{"formula": "tetragonal β-Bi2O3", "xc": "r²SCAN with the gap of HSE06, with independent particles", "maximum principal long-wavelength index of refraction": 2.31, "effective single-oscillator energy [eV]": 6.6}
{"formula": "defect chalcopyrite In2HgTe4", "case": "gap: G0W0", "xc": "r²SCAN+rVV10 with the gap of G₀W₀@r²SCAN, with independent particles", "maximum principal long-wavelength index of refraction": 3.04, "effective single-oscillator energy [eV]": 3.7}
{"formula": "Zn2Ge3O8", "sg": "P4_332, cubic", "case": "gap: own", "xc": "r²SCAN, with independent particles", "maximum principal long-wavelength index of refraction": 1.93, "effective single-oscillator energy [eV]": 9.1}
{"formula": "Ti2Sn3O10", "sg": "Cmm2", "xc": "r²SCAN with the gap of HSE06, with independent particles", "maximum principal long-wavelength index of refraction": 2.20, "effective single-oscillator energy [eV]": 8.0}
{"formula": "Ba3MgTaNbO9", "sg": "P3m1", "xc": "r²SCAN with the gap of HSE06, with independent particles", "maximum principal long-wavelength index of refraction": 2.07, "effective single-oscillator energy [eV]": 9.0}
{"formula": "Mo2Sr5N7", "sg": "P-1, triclinic", "xc": "r²SCAN+rVV10 with the gap of HSE06, with independent particles", "maximum principal long-wavelength index of refraction": 2.48, "effective single-oscillator energy [eV]": 5.6}
{"formula": "Ba4RbSb3O", "sg": "I4/mcm, tetragonal", "xc": "r²SCAN with the gap of HSE06, with independent particles", "maximum principal long-wavelength index of refraction": 2.67, "effective single-oscillator energy [eV]": 3.9}
{"formula": "Ti4PbCa3O12", "sg": "Pm, monoclinic", "xc": "r²SCAN with the gap of HSE06, with independent particles", "maximum principal long-wavelength index of refraction": 2.32, "effective single-oscillator energy [eV]": 7.0}
{"formula": "La2SiO5", "sg": "P2_1/c, monoclinic", "xc": "r²SCAN with the gap of HSE06, with independent particles", "maximum principal long-wavelength index of refraction": 1.87, "effective single-oscillator energy [eV]": 10.9}
{"formula": "Bi2Si2O7", "sg": "C2/m, monoclinic", "xc": "r²SCAN with the gap of HSE06, with independent particles", "maximum principal long-wavelength index of refraction": 2.01, "effective single-oscillator energy [eV]": 8.6}
{"formula": "HgBa2S3", "sg": "Pnma, orthorhombic", "xc": "r²SCAN+rVV10 with the gap of HSE06, with independent particles", "maximum principal long-wavelength index of refraction": 2.42, "effective single-oscillator energy [eV]": 5.4}
{"formula": "LiNb2O5", "sg": "P1", "xc": "r²SCAN with the gap of HSE06, with independent particles", "maximum principal long-wavelength index of refraction": 2.49, "effective single-oscillator energy [eV]": 4.7}